Simulation summary

CsKAgSb (space group Ama2, orthorhombic) was studied in GGA-PBEsol, where its min. optical phonon freq. at Γ (imag. as negative) equals 36.06 cm^-1.
BiSbSeTe2 (space group Cm) was studied in rVV10, where its min. optical phonon freq. at Γ (imag. as negative) equals 35.68 cm^-1.
Within GGA-PBEsol, aluminium monoxycarbide (space group I-42d, tetragonal) is found to have a min. optical phonon freq. at Γ (imag. as negative) of 264.6 cm^-1, a relative permittivity εr (electronic contribution, averaged over directions) of 5.713, a long-wavelength index of refraction (isotropic average) of 2.390 and a double refraction (ne − no) of -0.041. As measured, Al2CO (hexagonal, P63mc) has a refractive index of 2.16 (at 589 nm, along c).
BiSO (space group I4/mmm) was studied in GGA-PBEsol, where its min. optical phonon freq. at Γ (imag. as negative) equals 59.66 cm^-1.